When the metathesis reaction ScBr<sub>3</sub> + SiCl<sub>4</sub> → ScBr<sub>2</sub>Cl + SiBrCl<sub>3</sub> in the gas phase is calculated with r²SCAN-D4//ωB97X-D3(BJ) (remark: not checked against measurements), the ΔH‡(298 K) relative to separated reactants on the singlet surface is 42.1 kJ/mol.
We ran ωB97M-V//ωB97X-D3(BJ) on the gas-phase abstraction Ta(N(CH<sub>3</sub>)<sub>2</sub>)5 + CH<sub>3</sub> → Ta(CH<sub>3</sub>NCH<sub>2</sub>)(N(CH<sub>3</sub>)<sub>2</sub>)4 + CH<sub>4</sub> (remark: this method missed its lab check on activation energies) and found that its activation enthalpy at 298 K relative to the separated reactants on the doublet surface is 31.5 kJ/mol.
When the gas-phase protolysis W((CH3)3CN)2(N(CH3)2)2 + HCOOH → W((CH3)3CN)2(N(CH3)2)(HCOO) + HN(CH3)2 is calculated with ωB97M-V//ωB97X-D3(BJ) (remark: this method missed its lab check on activation energies; the saddle lies below the separated products; a lower saddle may exist), the ΔH‡(298 K) relative to separated reactants on the singlet surface is -37.7 kJ/mol.
We ran PBE0-D3(BJ)//ωB97X-D3(BJ) on the gas-phase insertion Si(CH3)4 + GeH2 → CH3GeH2Si(CH3)2CH3 (remark: the same calculation in ωB97M-V missed its lab check on activation energies) and found that its ΔH‡(298 K) relative to separated reactants on the singlet surface is 49.0 kJ/mol.
When the reaction of VOCl<sub>3</sub> with SiHCl<sub>3</sub> to form VO(SiCl<sub>3</sub>)Cl<sub>2</sub> and HCl in the gas phase is calculated with PBE0-D3(BJ)//ωB97X-D3(BJ) (remark: not checked against measurements), the ΔH‡(298 K) relative to separated reactants on the singlet surface is 152.6 kJ/mol.
When the gas-phase ligand exchange MoF5 + SiH(CH3)3 → MoHF4 + SiF(CH3)3 is calculated with ωB97M-V//ωB97X-D3(BJ) (ωB97X-V for some structures) (remark: not checked against measurements), the activation enthalpy at 298 K relative to the separated reactants on the doublet surface is 6.0 kJ/mol.
We ran PBE0-D3(BJ)//ωB97X-D3(BJ) on the oxidative addition reaction IrCl(CO)<sub>3</sub> + CH<sub>4</sub> → IrH(CH<sub>3</sub>)Cl(CO)<sub>3</sub> in the gas phase (remark: the same calculation in ωB97M-V missed its lab check on activation energies) and found that its ΔH‡(298 K) relative to separated reactants on the singlet surface is 138.1 kJ/mol.
We ran PW6B95-D3(BJ)//ωB97X-D3(BJ) on the gas-phase silylation MoH2(EtCp)2 + SiH4 → MoH2(EtCp)(SiH3) + EtCpH (EtCpH: 1-ethylcyclopentadiene) (remark: not checked against measurements; the saddle lies below the separated products; part of the path wasn't followed, so the barrier may be higher) and found that its Δ‡H at 298 K (triplet PES, referenced to separated reactants) is 233.4 kJ/mol.
When the gas-phase conversion of TiBr<sub>3</sub>Cl to TiBr<sub>2</sub>Cl<sub>2</sub> via protonolysis by HCl with release of HBr is calculated with ωB97M-V//ωB97X-D3(BJ) (remark: this method missed its lab check on activation energies), the ΔH‡(298 K) relative to separated reactants on the singlet surface is 59.7 kJ/mol.
We ran r²SCAN-D4//ωB97X-D3(BJ) on the metathesis reaction SnCl<sub>2</sub> + GeH<sub>4</sub> → SnHCl + GeH<sub>3</sub>Cl in the gas phase (remark: not checked against measurements; the saddle lies below the separated products) and found that its ΔH‡(298 K) relative to separated reactants on the singlet surface is 84.5 kJ/mol.
We ran r²SCAN-D4//ωB97X-D3(BJ) on the gas-phase conversion of Ru(NH<sub>2</sub>)Cl<sub>3</sub> to Ru(NH<sub>2</sub>)<sub>2</sub>Cl<sub>2</sub> via protonolysis by NH<sub>3</sub> with release of HCl (remark: the same calculation in ωB97M-V missed its lab check on activation energies; the saddle lies below the separated products) and found that its ΔH‡(298 K) relative to separated reactants on the singlet surface is -3.1 kJ/mol.
We ran PW6B95-D3(BJ)//ωB97X-D3(BJ) on the gas-phase ligand exchange Mo(CH2CHCH2)Cp(CO)2 + Al(C2H5)3 → Mo(C2H5)Cp(CO)2 + Al(CH2CHCH2)(C2H5)2 (remark: not checked against measurements) and found that its ΔH‡(298 K) relative to separated reactants on the singlet surface is 97.1 kJ/mol.